{"compound": "CsK4GeO3(NH)(NH2)", "space_group": "P1", "system": "gap: HSE06, wavelength: 589, thickness: 500", "method": "r²SCAN with independent particles and HSE06's gap", "spread of the onset of absorption between polarisations [eV]": 0.93, "absorption coefficient at 589 nm [per μm]": 0.00, "limiting solar efficiency of a film 500 nm thick [%]": 0.0, "electronic permittivity by independent particles": 2.85, "Abbe number": 33.0}
{"compound": "BaY2Te4", "space_group": "Pnma", "system": "gap: HSE06, wavelength: 589, thickness: 500", "method": "r²SCAN with independent particles and HSE06's gap", "spread of the onset of absorption between polarisations [eV]": 0.22, "absorption coefficient at 589 nm [per μm]": 0.71, "limiting solar efficiency of a film 500 nm thick [%]": 13.9, "electronic permittivity by independent particles": 7.32}